First-principles data

| Compound | Symmetry | Case | Theory | Remark | Result |
|---|---|---|---|---|---|
| diplatinum silicide (Pt2Si) | I4/mmm | - | r2SCAN | - | electronic DOS in a window of about ±0.2 eV centered on the Fermi energy 0.238 states/eV per atom; average Fermi velocity 11.09 10⁵ m/s |
| ordered HgS0.25Se0.25Te0.5 | P4/mmm | - | r²SCAN+rVV10 | - | electronic DOS in a window of about ±0.2 eV centered on the Fermi energy 0.531 states/eV per atom |
| Ni2CuSn | Fm-3m | -2.4% uniaxial strain along [111] | WC | - | electronic DOS in a window of about ±0.2 eV centered on the Fermi energy 0.559 states/eV per atom; average Fermi velocity 6.047 10⁵ m/s |
| FePtNi | P3m1 | +2% biaxial strain in the (0001) plane | optB86b-vdW | - | electronic DOS in a window of about ±0.2 eV centered on the Fermi energy 0.965 states/eV per atom; average Fermi velocity 3.610 10⁵ m/s; degree of spin polarisation around E_F -60.97 %; largest atomic spin magnetic moment 2.826 Bohr magnetons; E(ε) − E(0) 12.70 meV atom⁻¹; average of the two in-plane principal stresses (tension taken as positive) 7.523 GPa |
| CoFePt2Ni4 | Pmmm | -1.6% biaxial strain in the (001) plane | PBE | - | electronic DOS in a window of about ±0.2 eV centered on the Fermi energy 1.192 states/eV per atom; degree of spin polarisation around E_F -64.32 %; largest atomic spin magnetic moment 2.901 Bohr magnetons |
| Si4GeC3 | P-43m | -3% biaxial strain in the (001) plane, other dimensions held | PBE | - | electronic DOS in a window of about ±0.2 eV centered on the Fermi energy 0.124 states/eV per atom; E(ε) − E(0) 27.48 meV atom⁻¹; average of the two in-plane principal stresses (tension taken as positive) -12.19 GPa |
| Nb3Mo3CoAg | R3 | +0.75% biaxial strain in the (0001) plane | PBE | - | electronic DOS in a window of about ±0.2 eV centered on the Fermi energy 1.150 states/eV per atom; degree of spin polarisation around E_F 10.37 %; largest atomic spin magnetic moment 0.976 Bohr magnetons; E(ε) − E(0) 1.202 meV atom⁻¹; average of the two in-plane principal stresses (tension taken as positive) 1.730 GPa |
| ordered Hf0.5Zr0.5SeTe | - | two-dimensional structure, +3.6% biaxial strain in its plane | LDA | - | electronic DOS in a window of about ±0.2 eV centered on the Fermi energy 0.137 states/eV per atom; E(ε) − E(0) 20.26 meV atom⁻¹; avg. in-plane σ_2D (tension > 0) 2.170 N/m |
| Ba2RuNbO6 | P4/mmm | +3% uniaxial strain along [110] | PBEsol | - | electronic DOS in a window of about ±0.2 eV centered on the Fermi energy 0.338 states/eV per atom; degree of spin polarisation around E_F -15.96 %; largest atomic spin magnetic moment 0.729 Bohr magnetons; E(ε) − E(0) 8.556 meV atom⁻¹; σ (uniaxial, tension positive) 7.070 GPa |
| VSSe | P-6m2 | - | PBE | - | electronic DOS in a window of about ±0.2 eV centered on the Fermi energy 0.549 states/eV per atom; degree of spin polarisation around E_F -24.38 %; largest atomic spin magnetic moment 0.629 Bohr magnetons |
| LiTi3O4 | Cmmm | at 10 GPa | r2SCAN | - | electronic DOS in a window of about ±0.2 eV centered on the Fermi energy 0.399 states/eV per atom |
| ordered W0.2Mo0.8 | I4/mmm | - | LDA | - | electronic DOS in a window of about ±0.2 eV centered on the Fermi energy 0.953 states/eV per atom |
| TaSn2Se6 | P-3m1 | - | LDA | - | electronic DOS in a window of about ±0.2 eV centered on the Fermi energy 0.273 states/eV per atom |
| PtCu2 | P-3m1 | on the lattice of AuCu2 | PBE | - | electronic DOS in a window of about ±0.2 eV centered on the Fermi energy 0.396 states/eV per atom; average Fermi velocity 7.635 10⁵ m/s |
| ScV2N2Br | P-6m2 | - | PBEsol | - | electronic DOS in a window of about ±0.2 eV centered on the Fermi energy 0.693 states/eV per atom |
| Ta3NbC4 | C2/m | - | PW91 | - | electronic DOS in a window of about ±0.2 eV centered on the Fermi energy 0.340 states/eV per atom |
| Ta2VC3 | I4/mmm | +1.5% biaxial strain in the (001) plane | PBEsol | - | electronic DOS in a window of about ±0.2 eV centered on the Fermi energy 0.444 states/eV per atom; E(ε) − E(0) 11.68 meV atom⁻¹; average of the two in-plane principal stresses (tension taken as positive) 11.43 GPa |
| ScGaAl2P4 | P4/mmm | +3% biaxial strain in the (001) plane | optB88-vdW | - | electronic DOS in a window of about ±0.2 eV centered on the Fermi energy 0.291 states/eV per atom |
| BiRuO3 | R3c | - | PBEsol | - | electronic DOS in a window of about ±0.2 eV centered on the Fermi energy 0.705 states/eV per atom |
| TiMoTe4 | P2/m | - | SCAN | - | electronic DOS in a window of about ±0.2 eV centered on the Fermi energy 0.663 states/eV per atom |
| Ni4SiPd3 | Pm | no spin | PBE | - | electronic DOS in a window of about ±0.2 eV centered on the Fermi energy 1.304 states/eV per atom |
| InSn | P63/mmc | +0.5% biaxial strain in the (11-20) plane | PBE+D3 | doubtful | electronic DOS in a window of about ±0.2 eV centered on the Fermi energy 0.546 states/eV per atom; average Fermi velocity 10.89 10⁵ m/s |
| HfW2MoN4 | P-3m1 | -1.2% biaxial strain in the (11-20) plane | PBE | - | electronic DOS in a window of about ±0.2 eV centered on the Fermi energy 0.350 states/eV per atom |
| In4N3Sb | P3m1 | - | optB88-vdW | - | electronic DOS in a window of about ±0.2 eV centered on the Fermi energy 0.207 states/eV per atom |